DFT results

r2SCAN+rVV10 gives bare TiO2-terminated tetragonal SrTiO3(001) (1.21 nm^2 surface supercell) a vacuum-referenced VBM of the slab's upper half of -5.50 eV and a LUMO energy of the top half of the slab with respect to the vacuum level of -3.78 eV.

HSE06 ΔSCF on r2SCAN geometries predicts that an In atom (neighbours O at 2.08, 2.08, 2.13, 2.19 and 2.23 Å; nearest metal Ga at 3.00 Å; 2.73 Å from the defect) at interstitial H (charge +1; as a hydroxyl; nearest metals Ga at 2.3 Å, Ga at 2.5 Å, In at 2.7 Å, In at 2.8 Å and Ga at 3.3 Å) in amorphous InGaO_x (In/Ga = 1/1) (remark: not checked against measurements; a learned potential made the glass; includes a lasting rearrangement of the glass; without the cell's charged background, about 0.2 eV higher per unit of positive charge) has a ΔEB(In 3d) with respect to the pristine-film In average of 0.43 eV.

r2SCAN ΔSCF gives the F_O-Ge_Y associate in cubic yttria [#206] (charge 0, on the Y site with 6 O at 2.28 Å, atom: Y with 5 O at 2.23 to 2.32 Å and 1 F at 2.25 Å, 2.2 Å from the defect) (remark: such values missed their lab check, which had only other elements) an Y 3d core-level shift relative to the same site in the perfect crystal of 0.23 eV, an Y 3d binding energy minus its site-averaged value in the defect-free lattice of 0.20 eV, an Y 3d BE shift due to initial-state effects, relative to the same lattice site in the pristine bulk of 0.19 eV and a final-state contribution to the Y 3d core-level shift relative to the same site in the perfect crystal of 0.04 eV.

r2SCAN + harmonic transition-state theory predicts that a Ge dangling bond back-bonded to three Ge atoms near the GeO2/Ge(001) interface (0.9 Å into the Ge from interface 1, total charge 0, reaction: Ge-Cl + H2O → Ge-OH + HCl) (remark: one path at one site in one model; the products have a lower arrangement; only H's modes are counted, with one too many at the saddle; no tunnelling; not checked against measurements) has a H/D KIE for the reverse step at 125 °C of 1.4 and a H/D KIE for the reverse step at 400 °C of 1.2.

r2SCAN ΔSCF on r2SCAN+rVV10 geometries predicts that a C atom (in C8H25N4Zr; bonded to 3 H and N; one of 8 alike) of reacted Zr(NMe2)4 (turned into C8H25N4Zr (with H from the slab, on O)) on amorphous Al2O3 with 7.2 OH per nm² (coverage 0.45 per nm²) (remark: not checked against measurements; one small patch, and a learned potential made the glass; the surface is metastable, as it has a lower form; other products may be lower) has a C 1s core-level binding-energy shift relative to C bonded to 3 H and N in gaseous Zr(NMe2)4, averaged over 8 such atoms of -0.55 eV, an initial-state part of the C 1s shift (relative to C bonded to 3 H and N in gaseous Zr(NMe2)4, a mean over 8 such atoms) of 0.03 eV and a final-state effect on the C 1s BE shift relative to C bonded to 3 H and N in gaseous Zr(NMe2)4, an average over 8 such atoms of -0.58 eV.

ωB97M-V/SMD//B3LYP-D4 gives the transformation of SiF2(OH)(CH3) plus NH2OH into CH4 plus SiF2(OH)(ONH2) under aqueous conditions (1 M undissociated species in pure water, implicit solvent only) (remark: checked against only a few measurements) a Gibbs free energy of reaction at 25 °C of -68.9 kJ/mol and an electronic energy of reaction of -71.5 kJ/mol.

ωB97X-D3(BJ) predicts that the transition state of the gas-phase abstraction WH2Cp2 + CF3 → WHCp2 + CHF3 (doublet pathway) has an imaginary frequency magnitude of 52 1/cm, a sum of Hirshfeld charges on the atoms of the first reactant of 0.05 e and an α minus β electron population on the first reactant's atoms of 0.15.

RPBE//r2SCAN+rVV10 predicts that the reaction Si-H* + TaCl5 → Si-Cl* + TaHCl4 (ligand's swap with surface hydrogen) on Si(100)-(2×1), with one H on each dimer atom (1.18 nm² cell) (remark: not checked against measurements) has a reaction barrier with respect to the adsorbed initial state of 1.01 eV, a relative energy of the TS (separated reactants = 0) of 1.40 eV, an activation barrier for the reverse reaction, starting from the adsorbed products of 0.45 eV and an overall ΔE‡ including the desorption step (greatest rise from any state to any that follows it) of 1.40 eV.

r2SCAN molecular dynamics predicts that the N primary knock-on atom (PKA) in gallium(III) nitride (GaN) [#186] (one trajectory in a 192-atom wurtzite supercell at 0 K, primary knock-on atom bound to 4 Ga and given 20.6 eV of kinetic energy, impulse approx. 3° from [10-10] and 59° from aiming at a bonded neighbour, launch line offset 0.5 Å from the Ga atom 3.7 Å ahead) has a number of gallium vacancies remaining of 0.00, a number of nitrogen vacancies remaining of 1, a total number of atoms left in interstitial, off-lattice or antisite positions of 2, a like-atom replacement count of 0.00 and a final distance of the primary recoil atom from its original lattice site of 4.4 Å.

ωB97X-D3(BJ) predicts that the gas-phase protolysis NiCl2 + CH3CH(CH3)OH → Ni(CH3CH(CH3)O)Cl + HCl has an entropy of reaction at 298 K and 1 bar of 0.8 J/(mol K) and a zero-point energy correction to the reaction enthalpy of -11.7 kJ/mol.

rev-vdW-DF2 gives solid Ba(C11H21N2)2 (C11H21N2 has SMILES CC(=CC(C)=NC(C)C)[N-]C(C)C) (molecular crystal, space group C2/c, Z = 2 in the primitive cell, hypothetical structure based on the Sr analogue) a wavenumber of the softest optical mode at Γ of 16 1/cm.

TASK gives N on O's site near the interface of amorphous HfO2 on amorphous InGa3Zn2O8 (2.3 Å into the amorphous InGa3Zn2O8 from interface 1, at a site bonded to 2 Ga + 1 In) (remark: one site in one model; the glass itself may hold the carrier; includes a wider rearrangement of the stack; not converged with the cell's size; its depth differs with its charge; the same calculation in HSE06 missed its lab check) an ε(+5/+4) − E_VBM, a-InGa3Zn2O8 of 0.19 eV.

r2SCAN+rVV10 on r2SCAN geometries predicts that interstitial K in amorphous Y2Si2O7 (+1 charge state, average over supercells) (remark: not checked against measurements; a learned potential made the glass; a lower path may be missing) has an effective migration barrier over 10 Å, measured from the lowest site of 3.56 eV.

hybrid DFT (HSE06) predicts that the C_N-Ca_Al associate in w-aluminum nitride (charge +1, spin 1/2, about Cs symmetry, nucleus: Al with 4 N at 1.86 to 1.94 Å, 1.94 Å from the atom with the most spin) (remark: this charge is never the stable one; the isotropic part lacks core polarization) has a smallest-magnitude principal component of A(²⁷Al) of -20.2 MHz, a principal ²⁷Al hyperfine coupling of second-largest magnitude of -22.6 MHz and a largest-magnitude principal component of A(²⁷Al) of -23.5 MHz.

ωB97M-V//ωB97X-D3(BJ) gives gaseous AsMe2(OtBu) (name: (tert-butoxy)dimethylarsine) (remark: not checked against measurements; the ion is at best metastable) an adiabatic electron affinity (AEA) of -0.62 eV and a VDE of the anion of 1.20 eV.

r2SCAN+rVV10 gives a surface O atom (bonded to O and 3 La; 1.5 Å below the adsorbate-free surface's top heavy atom) beside reacted XeF2 (split into Xe (on La) and 2 × F (on La)) on hexagonal La2O3 with a bare (0001) surface (θ = 0.83 nm⁻²) (remark: other products may be lower) an interatomic distance between bonded O atoms of 1.46 Å, a min. O-La bond distance of 2.41 Å and a maximum bond distance r_max(O–La) of 2.56 Å.